First-principles data

the aqueous oxidation of the Si-Si bond of Si(SiH3)(OH)2-SiH3 (a cluster model of silicon) by H2O2, 1 further explicit water, etchant at 1 mol/L, multistep oxidation by r2SCAN-D4/SMD//B3LYP-D4 (remark: this method missed its lab check) → Gibbs free energy of association of the separated reactants into the reactant complex at 25 °C 18.0 kJ/mol, free energy of TS1 with respect to the isolated reactants at 25 °C (Si–O formation with 2 H transfers) 91.2 kJ/mol, G(adduct intermediate) − G(separated reactants) at 25 °C 55.9 kJ/mol, G_rel of TS2 (Si–O formation + Si–Si scission + O–O scission + H transfer, 25 °C, zero at isolated reactants) 43.4 kJ/mol, ΔG of the product complex vs. separated reactants (25 °C) -526.0 kJ/mol
aqueous-phase scission of the silicon–oxygen bond in Si(OSiH3)F2-OSiH3 (a molecular model for SiO2) by the F⁻ ion, no further explicit waters, etchant at 1 mol/L, associative path by PBE0-D3(BJ)/SMD//B3LYP-D4 (remark: this method missed its lab check; with so few waters the separated reactants lie too high, so the etchant seems too reactive) → Gibbs free energy of association of the separated reactants into the reactant complex at 25 °C 16.0 kJ/mol, G(TS1) − G(separated reactants) for Si–F formation at 25 °C 27.9 kJ/mol, G(adduct intermediate) − G(separated reactants) at 25 °C -84.7 kJ/mol, ΔG of the product complex vs. separated reactants (25 °C) 32.0 kJ/mol
the aqueous cleavage of the Si-Si bond of SiH(OSiH3)2-SiH3 (a cluster model of silicon's native oxide) by HF2⁻ with NH4⁺, 3 further explicit waters, etchant at 1 mol/L, its parts already together, associative path by ωB97M-V/C-PCM//B3LYP-D4 (remark: this method missed its lab check) → Gibbs free energy of association of the separated reactants into the reactant complex at 25 °C 42.9 kJ/mol, free energy of TS1 with respect to the isolated reactants at 25 °C (Si–F formation with 2 H transfers) 58.2 kJ/mol, G(adduct intermediate) − G(separated reactants) at 25 °C 40.5 kJ/mol, ΔG‡ of TS2 for Si–Si scission with 2 H transfers at 25 °C, measured from the separated reactants 81.0 kJ/mol, ΔG of the product complex vs. separated reactants (25 °C) -115.7 kJ/mol
Si–N scission reaction between F⁻ and a water-solvated silicon nitride cluster (Si(NH2)3-NH2), no further explicit waters, etchant at 1 mol/L, associative path by ωB97M-V/C-PCM//B3LYP-D4 (remark: this method missed its lab check; with so few waters the separated reactants lie too high, so the etchant seems too reactive) → Gibbs free energy of association of the separated reactants into the reactant complex at 25 °C 7.2 kJ/mol, G(TS1) − G(separated reactants) for Si–F formation at 25 °C 29.7 kJ/mol, G(adduct intermediate) − G(separated reactants) at 25 °C 4.6 kJ/mol, ΔG_TS2 relative to the free reactants (Si-N breaking, T = 25 °C) 99.2 kJ/mol, ΔG of the product complex vs. separated reactants (25 °C) 43.3 kJ/mol
the aqueous cleavage of the Si-N bond of SiF3-NHSiH3 (a cluster model of silicon nitride) by H3PO4, 6 further explicit waters, etchant at 1 mol/L, associative path by ωB97M-V/C-PCM//B3LYP-D4 (remark: this method missed its lab check) → Gibbs free energy of association of the separated reactants into the reactant complex at 25 °C 47.6 kJ/mol, G(TS1) − G(separated reactants) for Si–O formation at 25 °C 52.5 kJ/mol, free energy of intermediate 1 (adduct) at 25 °C with respect to the separated reactants 31.7 kJ/mol, ΔG of TS2 vs. separated reactants (H transfer, 25 °C) 36.6 kJ/mol, Gibbs energy ΔG of the 2nd intermediate (addition complex) relative to the infinitely separated reactants at 25 °C 11.8 kJ/mol, free energy of the Si–O bond-forming transition state TS3 relative to the isolated reactants at 25 °C 23.2 kJ/mol
OH⁻-induced splitting of ScCl2(H2O)-NHSc(OH)2(H2O) (ScN model cluster) at its Sc–N bond under aqueous conditions, 3 further explicit waters, etchant at 1 mol/L, hydrolysis by r2SCAN-D4/SMD//B3LYP-D4 (remark: this method missed its lab check; includes the metal's uptake of water; the metal may hold too few waters; forms with a further bridge, which can be much lower, were left out) → Gibbs free energy of association of the separated reactants into the reactant complex at 25 °C -119.9 kJ/mol, Gibbs energy of the transition state relative to the separated reactants (Sc-N breaking and H transfer, 25 °C) -75.4 kJ/mol, ΔG of the product complex vs. separated reactants (25 °C) -178.3 kJ/mol
aqueous oxidation of the Si-H bond of Si(SiH3)F2-H (a cluster model of silicon) by H2O2 with HF, 3 further explicit waters, etchant at 1 mol/L, its parts already together, multistep oxidation by PBE0-D3(BJ)/SMD//B3LYP-D4 (remark: this method missed its lab check) → Gibbs free energy of association of the separated reactants into the reactant complex at 25 °C 22.4 kJ/mol, G(adduct intermediate) − G(separated reactants) at 25 °C 32.7 kJ/mol, ΔG(25 °C) for separated reactants → TS2 (Si–H and O–O cleavage with H–O formation and H transfer) 70.2 kJ/mol, ΔG of the product complex vs. separated reactants (25 °C) -446.9 kJ/mol
Si–N bond scission by aqueous HF/H3PO4 in the SiN_x model cluster SiH(OH)2-NHSiH3, 3 further explicit waters, etchant at 1 mol/L, its parts already together, associative path by PBE0-D3(BJ)/SMD//B3LYP-D4 (remark: this method missed its lab check) → Gibbs free energy of association of the separated reactants into the reactant complex at 25 °C 10.7 kJ/mol, free energy of TS1 with respect to the isolated reactants at 25 °C (Si–F formation with 2 H transfers) 38.9 kJ/mol, G(adduct intermediate) − G(separated reactants) at 25 °C -15.7 kJ/mol, ΔG of the product complex vs. separated reactants (25 °C) -54.6 kJ/mol
corner-site SiH-Si bond of a Si10 cluster model of H-terminated Si(111), oxidized in water by a H2O2 + NH3 mixture, 3 further explicit waters, etchant at 1 mol/L, its parts already together, multistep oxidation by r2SCAN-D4/SMD//B3LYP-D4 (remark: this method missed its lab check) → Gibbs free energy of association of the separated reactants into the reactant complex at 25 °C 31.0 kJ/mol, G(TS1) − G(separated reactants) for Si–O formation at 25 °C 57.2 kJ/mol, Gibbs energy of the uncleaved intermediate referenced to infinitely separated reactants at 25 °C 41.3 kJ/mol, ΔG‡ of TS2 measured from the separated reactants at 25 °C (Si–O formation with Si–Si and O–O scission) 47.9 kJ/mol, ΔG of the product complex vs. separated reactants (25 °C) -430.0 kJ/mol
H3PO4 attack on a SiF3-NHSi(CH3)3 cluster representing SiCN with Si–N bond rupture in aqueous medium, 3 further explicit waters, etchant at 1 mol/L, associative path by ωB97M-V/C-PCM//B3LYP-D4 (remark: this method missed its lab check) → Gibbs free energy of association of the separated reactants into the reactant complex at 25 °C 34.4 kJ/mol, free energy of intermediate 1 (adduct) at 25 °C with respect to the separated reactants 18.1 kJ/mol, ΔG of TS2 vs. separated reactants (H transfer, 25 °C) 23.8 kJ/mol, Gibbs energy ΔG of the 2nd intermediate (addition complex) relative to the infinitely separated reactants at 25 °C -7.1 kJ/mol, free energy of the Si–O bond-forming transition state TS3 relative to the isolated reactants at 25 °C 5.5 kJ/mol, relative Gibbs energy of intermediate 3 (adduct, 25 °C, separated reactants = 0) -31.4 kJ/mol
the aqueous cleavage of the Ga-As bond of Ga(OH)2(H2O)-AsH2 (a cluster model of GaAs) by H3PO4, 6 further explicit waters, etchant at 1 mol/L, a path on which the metal first binds the new group by ωB97M-V/SMD//B3LYP-D4 (remark: this method missed its lab check; includes the metal's uptake of water; the metal may hold too few waters) → Gibbs free energy of association of the separated reactants into the reactant complex at 25 °C -18.8 kJ/mol, G(TS1) − G(separated reactants) for Ga–O formation at 25 °C 5.1 kJ/mol, relative Gibbs energy of intermediate 1 (bond intact, new group other than H2O on the metal center, 25 °C, separated reactants = 0) -35.9 kJ/mol, ΔG of TS2 vs. separated reactants (H transfer, 25 °C) 45.4 kJ/mol, ΔG of the second intermediate vs. separated reactants (bond intact, new ligand other than H2O on the metal, 25 °C) -6.6 kJ/mol, ΔG of the product complex vs. separated reactants (25 °C) -30.4 kJ/mol
wet-chemical oxidation of the Si-Si bond in the silicon model cluster SiH3-SiH3 by aqueous H2O2, 1 further explicit water, etchant at 1 mol/L, one-step oxidation by PBE0-D3(BJ)/SMD//B3LYP-D4 (remark: this method missed its lab check) → Gibbs free energy of association of the separated reactants into the reactant complex at 25 °C 27.4 kJ/mol, transition-state Gibbs free energy relative to separated reactants, formation of 2 Si-O bonds with Si-Si and O-O cleavage at 25 °C 130.7 kJ/mol, ΔG of the product complex vs. separated reactants (25 °C) -454.5 kJ/mol
aqueous-phase reaction in which HO2⁻ oxidizes the Ge-Ge bond of the germanium model cluster GeH2(GeH3)-GeH3, 6 further explicit waters, etchant at 1 mol/L, one-step oxidation by LC-ωPBE-D3(BJ)/SMD//B3LYP-D4 (remark: this method missed its lab check) → Gibbs free energy of association of the separated reactants into the reactant complex at 25 °C 18.1 kJ/mol, transition-state Gibbs free energy relative to separated reactants, formation of 2 Ge-O bonds with Ge-Ge and O-O cleavage at 25 °C 153.1 kJ/mol, ΔG of the product complex vs. separated reactants (25 °C) -319.0 kJ/mol
the aqueous oxidation of the Si-Ge bond of Si(GeH3)2(OH)-GeH3 (a cluster model of SiGe) by H2O2 with HCl, 3 further explicit waters, etchant at 1 mol/L, its parts already together, multistep oxidation by ωB97M-V/SMD//B3LYP-D4 (remark: this method missed its lab check) → Gibbs free energy of association of the separated reactants into the reactant complex at 25 °C 20.8 kJ/mol, G(adduct intermediate) − G(separated reactants) at 25 °C 50.2 kJ/mol, ΔG of the product complex vs. separated reactants (25 °C) -444.6 kJ/mol
breaking of the Si-N bond of Si(OSiH3)2(NH2)-NHSiH3 by HF together with H3PO4 in water (silicon oxynitride cluster model), 3 further explicit waters, etchant at 1 mol/L, its parts already together, associative path by LC-ωPBE-D3(BJ)/SMD//B3LYP-D4 (remark: this method missed its lab check) → Gibbs free energy of association of the separated reactants into the reactant complex at 25 °C -3.6 kJ/mol, G(TS1) − G(separated reactants) for Si–O formation at 25 °C 6.5 kJ/mol, free energy of intermediate 1 (adduct) at 25 °C with respect to the separated reactants -27.6 kJ/mol, relative Gibbs energy of TS2 (2 H transfers, 25 °C, separated reactants = 0) -10.3 kJ/mol, Gibbs energy ΔG of the 2nd intermediate (addition complex) relative to the infinitely separated reactants at 25 °C -34.3 kJ/mol, third transition-state free energy at 25 °C for silicon–fluorine bond formation with hydrogen transfer, referenced to infinitely separated reactants 2.0 kJ/mol
aqueous cleavage of the Ge-Ge bond of Ge(OGeH3)(GeH3)2-GeH3 (a cluster model of germanium under its native oxide) by F⁻, 3 further explicit waters, etchant at 1 mol/L, direct path with no adduct by ωB97M-V/C-PCM//B3LYP-D4 (remark: this method missed its lab check) → Gibbs free energy of association of the separated reactants into the reactant complex at 25 °C 38.2 kJ/mol, ΔG(separated reactants → intermediate) at 25 °C, with the bond cleaved and a new substituent on the central atom 107.9 kJ/mol, Gibbs free energy of TS2 (Ge–O bond formation with H transfer) relative to the separated reactants at 25 °C 123.8 kJ/mol, ΔG of the product complex vs. separated reactants (25 °C) 34.4 kJ/mol
HF/H3O⁺-mediated Hf–O bond cleavage in Hf(OH)3–OZr(OH)3 in water, a cluster model of doped or mixed HfO2, 3 further explicit waters, etchant at 1 mol/L, its parts already together, a path on which the metal first binds the new group by ωB97M-V/C-PCM//B3LYP-D4 (remark: this method missed its lab check; includes the metal's uptake of water; the metal may hold too few waters; forms with a further bridge, which can be much lower, were left out) → Gibbs free energy of association of the separated reactants into the reactant complex at 25 °C -197.1 kJ/mol, relative Gibbs energy of TS2 (2 H transfers, 25 °C, separated reactants = 0) -194.3 kJ/mol, ΔG(separated reactants → Hf-O cleavage TS3) at 25 °C -189.1 kJ/mol
aqueous cleavage of the Si-N bond of SiCl(OH)2-NHSiH3 (a cluster model of nitride with leftover Cl) by water (helped by NH3), 3 further explicit waters, etchant at 1 mol/L, associative path by LC-ωPBE-D3(BJ)/SMD//B3LYP-D4 (remark: this method missed its lab check) → Gibbs free energy of association of the separated reactants into the reactant complex at 25 °C 13.0 kJ/mol, free energy of TS1 with respect to the isolated reactants at 25 °C (Si–O formation with 2 H transfers) 42.7 kJ/mol, free energy of intermediate 1 (adduct) at 25 °C with respect to the separated reactants 5.0 kJ/mol, ΔG of TS2 vs. separated reactants (H transfer, 25 °C) 60.5 kJ/mol, Gibbs energy ΔG of the 2nd intermediate (addition complex) relative to the infinitely separated reactants at 25 °C -5.4 kJ/mol, TS3 free energy vs. free reactants (H transfer with Si-N bond rupture, 25 °C) 17.4 kJ/mol
OH⁻ attack in water that cleaves the Ge–O bond of Ge(OH)3-OSiH3 (a molecular model of SiGe oxide), 6 further explicit waters, etchant at 1 mol/L, associative path by r2SCAN-D4/SMD//B3LYP-D4 (remark: this method missed its lab check) → Gibbs free energy of association of the separated reactants into the reactant complex at 25 °C -21.9 kJ/mol, G(TS1) − G(separated reactants) for Ge–O formation at 25 °C 3.0 kJ/mol, free energy of intermediate 1 (adduct) at 25 °C with respect to the separated reactants -1.2 kJ/mol, Gibbs energy ΔG of the 2nd intermediate (addition complex) relative to the infinitely separated reactants at 25 °C -32.0 kJ/mol, ΔG(separated reactants → Ge-O cleavage TS3) at 25 °C -2.3 kJ/mol, ΔG of the product complex vs. separated reactants (25 °C) -28.1 kJ/mol
Si-Cl bond cleavage in Si(SiH3)3-Cl (cluster model of halogen-etched Si) by aqueous HF2⁻, 1 further explicit water, etchant at 1 mol/L, associative path by r2SCAN-D4/SMD//B3LYP-D4 (remark: this method missed its lab check; with so few waters the separated reactants lie too high, so the etchant seems too reactive) → Gibbs free energy of association of the separated reactants into the reactant complex at 25 °C 17.0 kJ/mol, G(TS1) − G(separated reactants) for Si–F formation at 25 °C 20.7 kJ/mol, G(adduct intermediate) − G(separated reactants) at 25 °C -6.5 kJ/mol, ΔG of the product complex vs. separated reactants (25 °C) -16.5 kJ/mol
the aqueous cleavage of the Si-N bond of SiF3-N(SiH3)2 (a cluster model of silicon nitride) by water, no further explicit waters, etchant at 1 mol/L, associative path by r2SCAN-D4/SMD//B3LYP-D4 (remark: this method missed its lab check) → Gibbs free energy of association of the separated reactants into the reactant complex at 25 °C 17.4 kJ/mol, G(TS1) − G(separated reactants) for Si–O formation at 25 °C 24.8 kJ/mol, free energy of intermediate 1 (adduct) at 25 °C with respect to the separated reactants 23.6 kJ/mol, ΔG of TS2 vs. separated reactants (H transfer, 25 °C) 103.0 kJ/mol, Gibbs energy ΔG of the 2nd intermediate (addition complex) relative to the infinitely separated reactants at 25 °C 0.1 kJ/mol, ΔG(separated reactants → Si-N cleavage TS3) at 25 °C 3.5 kJ/mol
Ge–Ge bond-breaking reaction of N(CH3)4⁺/OH⁻ with GeH(GeH3)2-GeH3, a cluster model for germanium, in water, 3 further explicit waters, etchant at 1 mol/L, its parts already together, direct path with no adduct by PBE0-D3(BJ)/SMD//B3LYP-D4 (remark: this method missed its lab check) → Gibbs free energy of association of the separated reactants into the reactant complex at 25 °C 24.8 kJ/mol, ΔG(separated reactants → intermediate) at 25 °C, with the bond cleaved and a new substituent on the central atom 82.6 kJ/mol, ΔG of TS2 vs. separated reactants (H transfer, 25 °C) 100.9 kJ/mol, ΔG of the product complex vs. separated reactants (25 °C) 48.4 kJ/mol
aqueous cleavage of the Si-Si bond of SiH(OSiH3)(SiH3)-SiH3 (a cluster model of silicon's native oxide) by water (helped by H3PO4), 3 further explicit waters, etchant at 1 mol/L, associative path by LC-ωPBE-D3(BJ)/SMD//B3LYP-D4 (remark: this method missed its lab check) → Gibbs free energy of association of the separated reactants into the reactant complex at 25 °C 22.5 kJ/mol, first transition-state free energy with respect to infinitely separated reactants (silicon–oxygen bond formation and hydrogen transfer, 25 °C) 114.8 kJ/mol, free energy of intermediate 1 (adduct) at 25 °C with respect to the separated reactants 103.4 kJ/mol, G_rel of the second TS (Si–Si bond rupture, 25 °C, zero at the isolated reactants) 134.6 kJ/mol, ΔG(IM2) relative to isolated reactants (bond cleaved, new group on central atom, T = 25 °C) 98.5 kJ/mol, ΔG of the product complex vs. separated reactants (25 °C) -67.9 kJ/mol
aqueous cleavage of the Si-N bond of Si(OSi(OH)3)(OH)2-NHSiH3 (a cluster model of nitride with silica on it) by HF with H3PO4, 3 further explicit waters, etchant at 1 mol/L, its parts already together, associative path by ωB97M-V/SMD//B3LYP-D4 (remark: this method missed its lab check) → Gibbs free energy of association of the separated reactants into the reactant complex at 25 °C 16.7 kJ/mol, G(TS1) − G(separated reactants) for Si–F formation at 25 °C 24.0 kJ/mol, G(adduct intermediate) − G(separated reactants) at 25 °C -14.8 kJ/mol, ΔG_TS2 relative to the free reactants (Si-N breaking, T = 25 °C) -9.0 kJ/mol, ΔG of the product complex vs. separated reactants (25 °C) -55.5 kJ/mol
H3PO4-mediated Si–N bond breaking with H3O⁺ participation in the Si(OH)3-N(SiH3)2 cluster model of SiN_x in aqueous media, 3 further explicit waters, etchant at 1 mol/L, its parts already together, associative path by LC-ωPBE-D3(BJ)/SMD//B3LYP-D4 (remark: this method missed its lab check) → Gibbs free energy of association of the separated reactants into the reactant complex at 25 °C 23.2 kJ/mol, G(TS1) − G(separated reactants) for Si–O formation at 25 °C 61.6 kJ/mol, G(adduct intermediate) − G(separated reactants) at 25 °C 26.5 kJ/mol, ΔG_TS2 relative to the free reactants (Si-N breaking, T = 25 °C) 39.6 kJ/mol, ΔG of the product complex vs. separated reactants (25 °C) -13.0 kJ/mol
aqueous cleavage of the Ge-Ge bond of Ge(OH)-Ge at a corner of a ten-atom cage cut from germanium and capped with H, as on a (111) face (a cluster model of germanium) by HF, 3 further explicit waters, etchant at 1 mol/L, associative path by LC-ωPBE-D3(BJ)/SMD//B3LYP-D4 (remark: this method missed its lab check) → Gibbs free energy of association of the separated reactants into the reactant complex at 25 °C 12.6 kJ/mol, G(TS1) − G(separated reactants) for Ge–F formation at 25 °C 102.8 kJ/mol, free energy of intermediate 1 (adduct) at 25 °C with respect to the separated reactants 99.9 kJ/mol, ΔG(IM2) relative to isolated reactants (bond cleaved, new group on central atom, T = 25 °C) 153.1 kJ/mol, ΔG‡ for H transfer via TS3 measured from the separated reactants at 25 °C 146.6 kJ/mol, ΔG of the product complex vs. separated reactants (25 °C) 16.9 kJ/mol
wet-etch reaction in which aqueous HF2⁻ breaks the Si-Si bond of silicon modeled as a SiH(SiH3)2-SiH3 cluster, 1 further explicit water, etchant at 1 mol/L, associative path by LC-ωPBE-D3(BJ)/SMD//B3LYP-D4 (remark: this method missed its lab check; with so few waters the separated reactants lie too high, so the etchant seems too reactive) → Gibbs free energy of association of the separated reactants into the reactant complex at 25 °C 36.3 kJ/mol, G(TS1) − G(separated reactants) for Si–F formation at 25 °C 79.0 kJ/mol, free energy of intermediate 1 (adduct) at 25 °C with respect to the separated reactants 75.9 kJ/mol, ΔG(IM2) relative to isolated reactants (bond cleaved, new group on central atom, T = 25 °C) 117.5 kJ/mol, ΔG of the product complex vs. separated reactants (25 °C) -31.9 kJ/mol
oxidation of the Al–N bond in the AlN cluster model AlCl2(H2O)-NH2 by H2O2 in aqueous solution, 3 further explicit waters, etchant at 1 mol/L, multistep oxidation by ωB97M-V/C-PCM//B3LYP-D4 (remark: this method missed its lab check; includes the metal's uptake of water; the metal may hold too few waters) → Gibbs free energy of association of the separated reactants into the reactant complex at 25 °C -17.1 kJ/mol, first transition-state free energy with respect to infinitely separated reactants (aluminum–oxygen bond formation and hydrogen transfer, 25 °C) 42.9 kJ/mol, Gibbs energy with respect to the infinitely separated reactants of the intermediate with the bond intact and a new group other than water coordinated to the metal at 25 °C -10.7 kJ/mol, ΔG of the product complex vs. separated reactants (25 °C) -109.9 kJ/mol
oxidation of Si(SiH3)F2-H at its Si-H bond by H2O2 with F⁻ ions in aqueous solution (cluster model of Si), 3 further explicit waters, etchant at 1 mol/L, its parts already together, multistep oxidation by PBE0-D3(BJ)/SMD//B3LYP-D4 (remark: this method missed its lab check) → Gibbs free energy of association of the separated reactants into the reactant complex at 25 °C 21.4 kJ/mol, first transition-state free energy with respect to infinitely separated reactants (silicon–oxygen bond formation and hydrogen transfer, 25 °C) 26.7 kJ/mol, G(adduct intermediate) − G(separated reactants) at 25 °C 3.3 kJ/mol, Gibbs energy of the second transition state relative to the separated reactants (Si-F forms, H-O forms, Si-H breaks, O-O breaks and H transfer, 25 °C) 43.9 kJ/mol, ΔG of the product complex vs. separated reactants (25 °C) -463.1 kJ/mol
MoO2(OH)–OMoO2OH + H2O (aqueous Mo–O cleavage, MoO3 cluster model), 2 further explicit waters, in pure water, hydrolysis by PBE0-D3(BJ)/SMD//B3LYP-D4 (remark: this method missed its lab check; includes the metal's uptake of water; the metal may hold too few waters; forms with a further bridge, which can be much lower, were left out) → Gibbs free energy of association of the separated reactants into the reactant complex at 25 °C 2.8 kJ/mol, G(TS) − ΣG(isolated reactants) for Mo–O bond cleavage at 25 °C 39.5 kJ/mol, ΔG of the product complex vs. separated reactants (25 °C) 3.5 kJ/mol
aqueous cleavage of the Ga-O bond of Ga(OH)2(H2O)-OZn(OH)(H2O)2 (a cluster model of an oxide of In, Ga, Zn or Sn, such as IGZO or ITO) by H2O2 (keeping its O-O bond), 3 further explicit waters, etchant at 1 mol/L, a path on which the metal first binds the new group by r2SCAN-D4/SMD//B3LYP-D4 (remark: this method missed its lab check; includes the metal's uptake of water; the metal may hold too few waters; forms with a further bridge, which can be much lower, were left out) → Gibbs free energy of association of the separated reactants into the reactant complex at 25 °C -22.0 kJ/mol, first transition-state free energy with respect to infinitely separated reactants (gallium–oxygen bond formation and hydrogen transfer, 25 °C) -10.1 kJ/mol, Gibbs energy with respect to the infinitely separated reactants of the intermediate with the bond intact and a new group other than water coordinated to the metal at 25 °C -11.4 kJ/mol, ΔG_TS2 relative to the free reactants (Ga-O breaking, T = 25 °C) 14.7 kJ/mol
attack of aqueous F⁻, accompanied by NH4⁺, on SiGe (modeled by the Si(GeH3)2(OH)-GeH3 cluster) with rupture of the Si–Ge bond, 3 further explicit waters, etchant at 1 mol/L, its parts already together, associative path by LC-ωPBE-D3(BJ)/SMD//B3LYP-D4 (remark: this method missed its lab check) → Gibbs free energy of association of the separated reactants into the reactant complex at 25 °C 17.9 kJ/mol, free energy of intermediate 1 (adduct) at 25 °C with respect to the separated reactants 44.0 kJ/mol, ΔG_TS2 relative to the free reactants (Si-Ge breaking, T = 25 °C) 67.2 kJ/mol, ΔG(IM2) relative to isolated reactants (bond cleaved, new group on central atom, T = 25 °C) 57.9 kJ/mol, ΔG‡ for H transfer via TS3 measured from the separated reactants at 25 °C 56.7 kJ/mol, ΔG of the product complex vs. separated reactants (25 °C) -42.8 kJ/mol